{"compound": "ordered W0.75Mo0.25SeTe", "space_group": "Cm", "system": "uniaxial strain ε = +2% along [100]", "method": "r²SCAN+D3(BJ)", "energy relative to the unstrained structure [meV atom⁻¹]": 0.988, "uniaxial stress (tension positive) [GPa]": 0.729}
{"compound": "CH7N7O4", "space_group": "Pc", "system": "biaxially strained by +0.75% in the (001) plane", "method": "HSE06+D3", "longest N–neighbour distance in the first coordination sphere [Å]": 1.360, "(001) out-of-plane strain [%]": -0.852}